Computed values

According to LDA, Mg13Pt2 (P-1) (compare: mixture) has a volume in LDA of 20.29 Å³ per atom and a formation energy in LDA of -0.279 eV per atom.